First-principles data

According to RPBE, a single Ir adatom at an A step (with a square microfacet), with Bi in every second site of its edge, of Ir(111) (remark: the same calculation in r2SCAN+rVV10 missed its lab check on metal adatoms; the adatom is metastable, as it's lower once it enters or rearranges the surface; the added element's arrangement is assumed) has an adsorption energy at the step's foot, from the free atom (negative if bound) of -5.697 eV.
At the r2SCAN meta-GGA level, Ta_Co substitution at the Σ11 (113)[11̄0] STGB in CaF2-type CoSi₂ (areal solute density 2.13 atoms/nm²) shows a shortest Ta-Si distance of 2.49 Å, a shortest Ta-Co distance of 2.76 Å and an expansion normal to the boundary, relative to the clean one of 0.20 Å.
According to r2SCAN meta-GGA, the MnP-type NiSi(010) / NaCl-type TaN(111) (7 atomic planes, Ta-terminated) / MnP-type NiSi(010) junction (layers named in order from the bottom, domain matching 3:10:3 in surface cells, strain within 2.3%, close-packed rows offset in azimuth by 7° then 7° relative to the preceding layer) (remark: an idealized interface; a lower structure may exist) has a net Bader charge per area of the lower NiSi of -5.4 e/nm², a net Bader charge per area of the TaN of 10.9 e/nm² and a net Bader charge per area of the upper NiSi of -5.4 e/nm².
According to a mean-field microkinetic model on RPBE//rev-vdW-DF2 (worse than guessing on published processes), the thermal ALD cycle TaI₅ → purge → SiH₂Cl₂ → purge for TaSi₂ on the Si-terminated (101̄2) surface of TaSi₂ (doses: 10 Pa for 2 s then 100 Pa for 10 s, with 5 s purges) (remark: this model missed its lab check; growth from the precursor alone may be false; no growth of TaSi2; that may be false, as this functional puts deposition too far uphill) has a net Si growth per cycle (200 °C) of 0.00 atoms/nm², a net Ta growth per cycle (200 °C) of 0.00 atoms/nm², a net Si growth per cycle (300 °C) of 0.036 atoms/nm² and a net Ta growth per cycle (300 °C) of 0.018 atoms/nm².
At the r²SCAN+rVV10 level, NMe3 adsorbed on bare Mo(110) (coverage 0.89 per nm², intact) shows a deformation energy of the surface of 0.10 eV, a deformation energy of the adsorbate of 0.06 eV, an interaction energy of the deformed adsorbate and surface of -1.51 eV and a nonlocal dispersion term of the adsorption energy of -0.45 eV.
At the DFT (PBEsol) level, Al₀.₆₇Sc₀.₃₃N (wurtzite), Ga content 16.7% of cation sites ((0001) epitaxial film, -1% biaxial strain, alloy modeled by one Al₂₄Sc₁₆Ga₈N₄₈ SQS) (remark: not checked against measurements) shows a static permittivity perpendicular to c (at fixed strain) of 10.18 and a static permittivity along c (at fixed strain) of 13.08.
According to r²SCAN-D4//ωB97X-D3(BJ), gaseous CrCl⁻ (septet, anion of: chromium monochloride) (remark: the quintet is spin-contaminated, so the true gap may differ much; a ground state's spin is unsure) has an electronic energy of the quintet relative to the septet of 0.36 eV.
According to PW6B95-D3(BJ)//ωB97X-D3(BJ), the gas-phase reaction HfCpCl3 + cyclo[NHSiH2NHSiH2] → Hf(NHSiH2NHSiH2(cyclo[CHCHCHCHCH]))Cl3 (second reactant: a molecular model of a silazane ring of two Si; surface modeled: silicon nitride) (remark: not checked against measurements; the new group bends back onto the metal, which a surface may not allow; a structure keeps a stray imaginary mode) has a reaction enthalpy at 298 K of -11.5 kJ/mol.
At the HSE06 on r²SCAN geometries level, an O atom (bonded to 3 In and 1 Ga; 3.22 Å from the defect) at an O vacancy (charge +2; the missing O was bonded to 3 In and 1 Ga; nearest metals Ga at 2.1 Å, In at 2.2 Å, In at 2.6 Å, In at 2.6 Å and Ga at 3.3 Å) in a-InGaO (In:Ga = 2:1) (remark: such values missed their lab check; a learned potential made the glass) shows a quadrupole coupling C_Q of ¹⁷O of 3.38 MHz.
According to RPBE on rescaled rev-vdW-DF2 geometries, nitrogen interstitial in the subsurface region of Ta(110) (1.6 × 10¹⁴ N atoms/cm², most stable position down to a depth of 2.15 Å) (remark: the same calculation in rev-vdW-DF2 missed its lab check on pure metals) has an absorption energy (N taken from gaseous NH3 minus 3/2 H2, negative if exothermic) of -0.97 eV and an energy relative to N on the surface of 0.75 eV.
According to DD-PBE0 on HSE06 geometries, As on Si's site next to N on O's site in α-quartz SiO2 (P3221) (charge -1, spin 1/2, about C1 symmetry, nucleus: As with 1 N at 1.70 Å and 3 O at 1.80 to 1.95 Å, part of the defect and with the most spin) (remark: this charge is never the stable one; the isotropic part lacks core polarization) has an isotropic ⁷⁵As hyperfine coupling a of 3782 MHz and an axial ⁷⁵As hyperfine coupling b (A∥ = a + 2b) of 114 MHz.
At the RPBE//r²SCAN+rVV10 level, the removal of one surface atom as TiF4(g) on initially bare TiN(100), after replacing 5.6 N per nm² by 3 F each (0.71 nm² cell) (remark: not checked against measurements; a rebuilt layer, which a real surface needn't reach; an upper bound) shows a removal energy (at the easiest site found, with any ligands taken from the surface) of 0.69 eV.
At the r2SCAN meta-GGA level, an O atom (bonded to 1 In, 1 Ga and 2 Zn; 2.68 Å from the defect) at interstitial H (charge +1; as a hydroxyl; nearest metals Zn at 2.3 Å, In at 2.5 Å, Zn at 2.6 Å, Ga at 2.6 Å and Zn at 2.8 Å) in glassy InGaZnO₄ (remark: such values missed their lab check; a learned potential made the glass) shows a quadrupole coupling C_Q of ¹⁷O of 1.25 MHz and a field-gradient asymmetry η of 0.73.
According to LAK on r²SCAN geometries, an In atom (bonded to 6 O; 3.17 Å from the defect) at interstitial H (charge -1; as a hydroxyl; nearest metals In at 2.6 Å, In at 2.8 Å, Zn at 2.8 Å, In at 2.9 Å and Zn at 3.0 Å) in amorphous oxide with a metal composition of In:Ga:Zn = 4:2:3 (remark: such values missed their lab check, which had only other elements; a learned potential made the glass; it may ionize in a larger cell; metals trap two of the electrons, and in HSE06 such forms are almost never as stable as charge +1) has a quadrupole coupling C_Q of ¹¹⁵In of 241 MHz.
According to r²SCAN on r²SCAN+rVV10 geometries, a free-standing (101) slab of polar orthorhombic (Pca21) ZrO₂ with 8 cation layers (polar axis along c, 1×2 cell, OH⁻ added to the positive face and H⁺ to the negative face, 3 of each per 74 Å² cell) (remark: not checked against measurements; includes the effect of the field from its faces' net charge) has an excess energy per surface area (mean of both faces, relative to the crystal and free H2O at 0 K) of 1.075 J/m², an energy relative to the bulk monoclinic (P21/c) phase and free H2O at 0 K of 360.9 meV per cation and an energy change from the bare film (per pair of charges put on the faces, taking up H2O, negative if favorable) of -2.550 eV.
At the r²SCAN+rVV10//rev-vdW-DF2 level, the reaction 3/2 Mo3Si(s) + MoF6(g) → 11/2 Mo(s) + 3/2 SiF4(g) (remark: this method missed its lab check, putting depositions too far uphill) shows an electronic reaction energy of -4.44 eV, a reaction free energy with each gas at 1 bar (200 °C) of -4.76 eV, a reaction free energy with each gas at 1 bar (300 °C) of -4.83 eV and a reaction free energy with each gas at 1 bar (400 °C) of -4.90 eV.
According to HSE06 ΔSCF, an O atom (bonded to 1 H at 0.97 Å and 2 Hf at 2.23 to 2.25 Å; bonded to the added H; at the interface) at interstitial H (charge +1; 0.4 Å into the amorphous HfO2 from the interface) in a stack of HfO₂ on InGaZnO₄ (both amorphous) (remark: atoms' shifts narrowly missed their lab check; one small model of the interface; includes a wider rearrangement of the stack) has a core-level O 1s binding-energy shift (relative to the mean line inside the amorphous InGaZnO4 without the defect) of 0.91 eV.
According to r²SCAN with HSE06 band edges, the H interstitial (Hᵢ) in cubic aluminium arsenide (using elemental reference phases for the atomic chemical potentials) (remark: not checked against measurements) has a formation energy with Fermi level in mid gap of 1.44 eV and a most stable charge with Fermi level in mid gap of -1 e.
At the HSE06 hybrid DFT level, Fe diffusing interstitially in beta-gallium sesquioxide (C2/m) (path: the lowest for long-range travel along one line, charge +2) (remark: not checked against measurements) shows a migration barrier of 0.16 eV.
According to r²SCAN ΔSCF on r²SCAN+rVV10 geometries, a C atom (in C10H9Ru; bonded to H, 2 C and Ru, and to Ru of the surface) of reacted RuCp2 (split into C10H9Ru (on Al and Ru) and H (on Ru)) on clean (110)-oriented RuAl surface (θ = 1.00 nm⁻²) (remark: not checked against measurements; other products may be lower) has a core-level C 1s binding-energy shift (relative to C bonded to H, 2 C and Ru in gaseous RuCp2, after adding the adsorbate-free surface's work function) of -0.84 eV, an initial-state part of the C 1s shift (relative to C bonded to H, 2 C and Ru in gaseous RuCp2, after adding the adsorbate-free surface's work function) of 1.80 eV and a final-state (screening) part of the C 1s shift (relative to C bonded to H, 2 C and Ru in gaseous RuCp2, after adding the adsorbate-free surface's work function) of -2.64 eV.
At the r²SCAN+rVV10 level, the reaction Hf(HCOO)4* + 4 H* (on O) → Hf vacancy holding 4 H + Hf(HCOO)4(g) at a top Hf atom (originally bonded to 5 O) on amorphous HfO₂ with an unpassivated surface (surface area of 1.19 nm² per cell) (remark: not checked against measurements; a state may be metastable; one patch of a glass that a learned potential made) shows a desorption energy of the etch product of 3.57 eV.
According to rev-vdW-DF2//r²SCAN+rVV10, the reaction BH3(g) → BH2* + H* (dissociative adsorption) at the two atoms of one dimer (bare Ge and bare Ge) on (001)-oriented silicon substrate with a clean 2×1 germanium cap three atomic layers thick (A = 2.36 nm² per surface cell) (remark: r2SCAN+rVV10 missed its lab check on barriers) has an activation barrier (from the adsorbed state) of 0.19 eV, a transition-state energy (relative to the separated reactants) of -0.98 eV and a reverse barrier of 0.18 eV.
At the DFT (PBEsol) level, the band of the symmetric Si-H stretch of SiH3 bonded to Ge (2 modes per cell) at the reacting site after the step Si2H6(g) → SiH3* + SiH3* (at neighbouring atoms of two dimers in one row (bare Ge and bare Ge)) on otherwise H-terminated Si(001)-2×1 (in-plane cell area of 2.4 nm²) (remark: the product may have lower forms) shows a mean length of the stretching bonds of 1.500 Å.
At the r2SCAN meta-GGA level, a Ga atom (bonded to 4 O; 3.69 Å from the defect) at an O vacancy holding one H (charge +1; as H on metal; the missing O was bonded to 1 Ga and 2 Zn; nearest metals Ga at 1.8 Å, Zn at 1.9 Å, Zn at 2.3 Å, Zn at 2.6 Å and Ga at 3.3 Å) in amorphous oxide with a metal composition of In:Ga:Zn = 1:3:6 (remark: such values missed their lab check; a learned potential made the glass) shows a quadrupole coupling C_Q of ⁷¹Ga of -7.4 MHz and a field-gradient asymmetry η of 0.80.